DFT results

We ran PBEsol on tetragonal SrPbTi2S6 (P4/mmm) and found that its formation energy is -1.21 eV per atom.
We ran HSE06 on half-Heusler ScNiBi and found that its calculated band gap is 0.28 eV.